Crystal & Symmetry & Case & Functional & Remark & Result \\
\hline
first transition state in the aqueous cleavage of the B-O bond of B(OH)2-OSi(OH)3 (a cluster model of borosilicate glass) by H2PO4⁻ & - & 3 further explicit waters, etchant at 1 mol/L, associative path; at this point: B-O forms & B3LYP-D4/C-PCM & - & internuclear distance of the scissile B–O bond to the leaving group 1.402 Å; abs(ν_imag) 211 cm^-1; B···O distance for the bond being formed 1.995 Å; ∠(forming bond, bond to LG) 99 ° \\
second transition state in the aqueous cleavage of the B-O bond of B(OH)2-OSi(OH)3 (a cluster model of borosilicate glass) by H2F3⁻ & - & 3 further explicit waters, etchant at 1 mol/L, associative path; at this point: H transfer & B3LYP-D4/C-PCM & - & internuclear distance of the scissile B–O bond to the leaving group 1.570 Å; abs(ν_imag) 557 cm^-1 \\
first transition state in the aqueous cleavage of the B-O bond of B(OH)2-OPO(OH)2 (a cluster model of borophosphosilicate glass) by F⁻ & - & 3 further explicit waters, etchant at 1 mol/L, associative path; at this point: B-F forms and H transfer & B3LYP-D4/C-PCM & - & internuclear distance of the scissile B–O bond to the leaving group 1.435 Å; abs(ν_imag) 259 cm^-1; B···F distance for the bond being formed 1.988 Å; ∠(forming bond, bond to LG) 96 ° \\
gaseous BOCl2⁻ & - & singlet, anion of: dichlorooxoboron & ωB97X-D3(BJ) & - & interatomic distance d(B-O) 1.251 Å; centre-to-ligand B–Cl distance 1.872 Å; Cl–B–Cl interatomic angle 108 °; chlorine–boron–oxygen angle 126 ° \\
first intermediate in the aqueous cleavage of the B-O bond of BF2-OSi(OH)3 (a cluster model of borosilicate glass) by F⁻ & - & 3 further explicit waters, etchant at 1 mol/L, associative path; at this point: adduct & B3LYP-D4/C-PCM & - & internuclear distance of the scissile B–O bond to the leaving group 1.427 Å \\
gaseous B(OMe)⁺ & - & doublet, cation of: methoxoboron & ωB97X-D3(BJ) & - & interatomic distance d(B-O) 1.212 Å \\
second transition state in the aqueous cleavage of the B-O bond of B(OH)F-OSi(OH)3 (a cluster model of borosilicate glass) by water & - & 3 further explicit waters, in pure water, associative path; at this point: H transfer & B3LYP-D4/C-PCM & - & internuclear distance of the scissile B–O bond to the leaving group 1.440 Å; abs(ν_imag) 584 cm^-1 \\
first transition state in the aqueous cleavage of the B-O bond of B(OH)2-OSi(OH)3 (a cluster model of borosilicate glass) by H2O2 (keeping its O-O bond) & - & 3 further explicit waters, etchant at 1 mol/L, associative path; at this point: B-O forms and H transfer & B3LYP-D4/C-PCM & - & internuclear distance of the scissile B–O bond to the leaving group 1.437 Å; abs(ν_imag) 500 cm^-1; B···O distance for the bond being formed 1.622 Å; ∠(forming bond, bond to LG) 108 ° \\
second intermediate in the aqueous cleavage of the B-O bond of BF2-OSi(OH)3 (a cluster model of borosilicate glass) by water (helped by H3PO4) & - & 3 further explicit waters, etchant at 1 mol/L, associative path; at this point: adduct & B3LYP-D4/C-PCM & - & internuclear distance of the scissile B–O bond to the leaving group 1.568 Å \\
first intermediate in the aqueous cleavage of the B-O bond of B(OH)2-OSi(OH)3 (a cluster model of borosilicate glass) by HF with acetic acid & - & 3 further explicit waters, etchant at 1 mol/L, its parts already together, associative path; at this point: adduct & B3LYP-D4/C-PCM & - & internuclear distance of the scissile B–O bond to the leaving group 1.442 Å; d(B–F) of the new bond 1.491 Å; angle between the newly formed bond and the leaving-group bond 109 ° \\
first transition state in the aqueous cleavage of the B-O bond of [B(OH)F2-OSiH3]⁻ (a cluster model of borosilicate glass) by HF2⁻ & - & 3 further explicit waters, etchant at 1 mol/L, dissociative path; at this point: B-O breaks and H transfer & B3LYP-D4/C-PCM & continuum solvation is poor at so high a charge & internuclear distance of the scissile B–O bond to the leaving group 2.264 Å; abs(ν_imag) 77 cm^-1 \\
first intermediate in the aqueous cleavage of the B-O bond of B(OH)2-OSi(OH)3 (a cluster model of borosilicate glass) by H3PO4 with H3O⁺ & - & 3 further explicit waters, etchant at 1 mol/L, its parts already together, associative path; at this point: adduct & B3LYP-D4/C-PCM & - & internuclear distance of the scissile B–O bond to the leaving group 1.437 Å \\
pre-reactive complex for gas-phase ligand exchange between Si(OCH3)4 and BH3 to form SiH(OCH3)3 and BH2OCH3 & - & singlet & ωB97X-D3(BJ) & - & B–O distance (bond formed in the reaction) 1.64 Å; Mayer bond index of the B-O bond that the reaction creates 0.51 \\
Cu & Fm-3m & B-O pair (interstitial B and interstitial O), 108-site supercell & r2SCAN & - & pair separation r(B–O) for the most stable structure identified 1.35 Å \\
intermediate in the aqueous cleavage of the B-O bond of B(OH)2-OB(OH)2 (a cluster model of B2O3) by water (helped by H3PO4) & - & 3 further explicit waters, etchant at 1 mol/L, associative path; at this point: adduct & B3LYP-D4/C-PCM & - & internuclear distance of the scissile B–O bond to the leaving group 1.478 Å \\
the second intermediate in the aqueous cleavage of the B-O bond of B(OH)F-OSi(OH)3 (a cluster model of borosilicate glass) by water (helped by H3PO4) & - & 3 further explicit waters, etchant at 1 mol/L, associative path; at this point: adduct & B3LYP-D4/C-PCM & - & internuclear distance of the scissile B–O bond to the leaving group 1.479 Å \\